First-principles data

Task: estimate the optB88-vdW result for WHfS2Se2 [Pm] (on the lattice of WMoS2Se2).
Answer: DOS within ~0.4 eV of E<sub>F</sub> 0.506 states/eV per atom

Q: What does PBE+D3(BJ) give for HfSnS2Se2 [P3m1] (+1.5% biaxial strain in the (0001) plane)?
A: The unit cell dimension a is 3.762 angstrom, the unit-cell parameter c is 11.79 angstrom, the theoretical density is 5.970 g cm⁻³, the mean nearest-neighbour distance is 2.624 angstrom, the shortest bond length from S to its first coordination sphere is 2.557 angstrom and the maximum first-shell S–neighbour separation r<sub>max</sub> is 2.614 angstrom.

Task: estimate the MACE-MPA-0 (machine-learned potential) result for Nb<sub>2</sub>AsP [Imm2].
Answer: shear modulus (VRH average) 99.84 GPa and E<sub>Hill</sub> 256.2 GPa

Q: What does r2SCAN give for IrPdSi<sub>2</sub> [Pmc2<sub>1</sub>] (remark: doubtful: it includes the strain energy of another functional's geometry)?
A: The enthalpy of formation is -0.66 eV atom⁻¹.

Q: What does PBE+U give for Ni<sub>2</sub>InSb<sub>3</sub>O<sub>8</sub> [Ama2]?
A: The enthalpy of formation is -1.56 eV atom⁻¹.

Task: estimate the PBE+D3(BJ) result for NbWS<sub>4</sub> [P-6m2] (+1% (0001) biaxial strain).
Answer: V/N 18.4 Å^3/atom

Task: estimate the PET-OMat-S (machine-learned potential) result for Au<sub>3</sub>In<sub>4</sub>Sn<sub>2</sub> [P-3m1] (uniaxial strain ε = +2.25% along [0001]).
Answer: V/N 25.4 Å^3/atom

Task: estimate the RPBE result for SiGe [P3m1] (under an applied pressure of 4 GPa).
Answer: V/N 21.4 Å^3/atom